DFT results

Formula, Space group, System, Functional, Remark, Result
CdMnSe2, Cm, -, PBEsol, doubtful, hole mass (harmonic mean over directions) 0.403 m_e
Na5CuO2Te, P4/mmm, +1.2% shear strain between [100] and [001], PBEsol, -, hole mass (harmonic mean over directions) 1.175 m_e; energy relative to the unstrained cell 0.097 meV/atom; shear stress 0.128 GPa
Hf4ZrS10, C2/m, -, rev-vdW-DF2, -, hole mass (harmonic mean over directions) 0.708 m_e
MgZnS2, P3m1, -, PBEsol, -, hole mass (harmonic mean over directions) 0.513 m_e
CaK2I4, C2/m, on the lattice of CaTl2I4, PBEsol, -, hole mass (harmonic mean over directions) 1.232 m_e; shear modulus (Hill average) 7.07 GPa; Young's modulus (Hill average) 18.03 GPa; Poisson's ratio (Hill average) 0.275; longitudinal speed of sound in a polycrystal 2.472 km/s
AlGeTaO6, P4_2nm, -, mBJ, -, hole mass (harmonic mean over directions) 1.855 m_e
Li2ZnBr2I2, P1, uniaxially strained by +1% along [010], GLLB-SC, -, hole mass (harmonic mean over directions) 1.346 m_e
K2Li3Br5, C2/m, -, r2SCAN, -, hole mass (harmonic mean over directions) 1.251 m_e
C10H4F3NO2S, P2_1/c, under an applied pressure of 4 GPa, TASK, doubtful, hole mass (harmonic mean over directions) 4.361 m_e
BaAg2HfSe4, I222, -, PBEsol, -, hole mass (harmonic mean over directions) 0.276 m_e; shear modulus (Hill average) 9.02 GPa; Young's modulus (Hill average) 24.96 GPa; Poisson's ratio (Hill average) 0.384; longitudinal speed of sound in a polycrystal 2.704 km/s
RbBrF2, R-3m, -, PBEsol, -, hole mass (harmonic mean over directions) 2.683 m_e; elastic constant C11 21.24 GPa; elastic constant C12 12.03 GPa; elastic constant C13 13.59 GPa; elastic constant C33 23.36 GPa
Ge2H12Ga2N2, P21/c, -, rSCAN, -, hole mass (harmonic mean over directions) 1.377 m_e
Ca2LaLuCu2Se6, Pm, -, MVS, doubtful, hole mass (harmonic mean over directions) 1.060 m_e
C7H8N4Te, P2_1, -, rev-vdW-DF2, doubtful, hole mass (harmonic mean over directions) 5.061 m_e
BaNaSeF, P4/nmm, -, PBEsol, -, hole mass (harmonic mean over directions) 0.878 m_e; shear modulus (Hill average) 21.18 GPa; Young's modulus (Hill average) 54.00 GPa; elastic constant C11 77.17 GPa; elastic constant C12 18.38 GPa
ZnMn2TiO6, R3, (0001) in-plane biaxial strain of -1.5%, r²SCAN+rVV10, doubtful, hole mass (harmonic mean over directions) 2.139 m_e
C18H4F4N4S4, P-1, at 1.5 GPa, LDA, -, hole mass (harmonic mean over directions) 1.647 m_e
TlCdSbBr6, P312, -, PBEsol, -, hole mass (harmonic mean over directions) 1.895 m_e; shear modulus (Hill average) 5.43 GPa; Young's modulus (Hill average) 14.66 GPa; elastic constant C11 30.16 GPa; elastic constant C12 17.91 GPa
Ba2Sr4N3H3, C2/m, (010) in-plane biaxial strain of +1%, PBEsol, doubtful, hole mass (harmonic mean over directions) 1.576 m_e
BeCd4S5, I-4, -, GLLB-SC, -, hole mass (harmonic mean over directions) 0.449 m_e
Ag6TaNbS8, P-4m2, -, LDA, -, hole mass (harmonic mean over directions) 0.791 m_e
C17H10N5O8Se4, P-1, fixed C17H10N5O8S4 cell, r²SCAN+D3(BJ), -, hole mass (harmonic mean over directions) 1.903 m_e
C22H18O2, P-1, under an applied pressure of 2 GPa, rVV10, doubtful, hole mass (harmonic mean over directions) 3.535 m_e
CdZnTe2, Pna2_1, "uniaxial ε_[001] = -3.6%, ε_⊥ = 0", PBEsol, -, "hole mass (harmonic mean over directions) 0.186 m_e; energy relative to the unstrained cell 11.42 meV/atom; uniaxial stress, positive in tension -3.258 GPa"
Ca6As3P, Cm, -, LDA, -, hole mass (harmonic mean over directions) 0.343 m_e
SrZrSe3, Pnma, uniaxially strained by +0.5% along [001], PBEsol, doubtful: the gap is so narrow that the bands may be inverted, hole mass (harmonic mean over directions) 0.528 m_e
Cd2Mg3S3Se2, Imm2, "(010)-plane biaxial strain: +1.6%, cell clamped out of plane", optB88-vdW, -, hole mass (harmonic mean over directions) 0.504 m_e
Mg3Hg2ZnTe6, Cm, -, r2SCAN, -, hole mass (harmonic mean over directions) 0.276 m_e
ScOCl, C2/m, -, HSE06+D3(BJ), doubtful, hole mass (harmonic mean over directions) 1.413 m_e
In2Al3P4Sb, Imm2, -, MS2, -, hole mass (harmonic mean over directions) 0.374 m_e
La2ScAlO6, P-6m2, -, MS2, -, hole mass (harmonic mean over directions) 1.522 m_e
RbYBiH, R3m, fixed RbInBiH cell, r2SCAN, doubtful, hole mass (harmonic mean over directions) 1.626 m_e